Calculated properties

When trigonal AgAuIn2Pd2 in No. 156 is calculated with revTPSS, the computed band gap Eg is 0.00 eV.
We ran v2-sregTM on AuCu3-type LaPd3 and found that its electronic density of states near the Fermi level (within about 0.4 eV) is 0.271 states/eV per atom.
We ran GGA-PBEsol on tetragonal O2Rb5RhSe in No. 123 and found that its elastic constant C44 is 7.56 GPa, its largest on-site spin moment is 1.299 μ_B, its polycrystalline Poisson's ratio ν (Hill average) is 0.297, its longitudinal wave velocity of the polycrystalline aggregate is 3.134 km s⁻¹, its polycrystalline transverse sound velocity is 1.682 km s⁻¹ and its ΘD (elastic) is 177.0 K.
When rhombohedral C5P4 in No. 161 is calculated with r2SCAN+D3(BJ), the bulk modulus is 7 GPa.
We ran PBEsol+DMFT on trigonal In2OTi6 in No. 164 (starting from the P-3m1 structure) and found that its largest local d moment surviving at long times in the paramagnet is 0.290 μ_B, its instantaneous d-shell moment (maximum over sites) is 1.671 μ_B and its quasiparticle mass enhancement is 1.377.
When monoclinic PtS6TiV in No. 8 ((010)-plane biaxial strain: -3%) is calculated with PBEsol+DMFT, the computed band gap Eg is 0.00 eV.
We ran GGA-PBEsol on Au2BiSe in R-3m and found that its ΘD (elastic) is 148.8 K.
When tetragonal Au2CeGa2 in No. 139 is calculated with OFR2, the cell volume per atom is 19.9 Å3/atom.